Simulation summary

HSE06 with spin-orbit coupling predicts that InAlSb2 [P-4m2] has a band gap with spin-orbit coupling in HSE06 of 1.02 eV, a split-off energy of the valence edge in HSE06 of 0.768 eV, a spin splitting at the valence edge in HSE06 of 0.000 meV, a linear coefficient of the valence edge's spin splitting in HSE06 of 0.04 eV Å, a share of Rashba's pattern in the valence edge's spins in HSE06 of 0.00 % and a spin splitting at the conduction edge in HSE06 of 0.000 meV.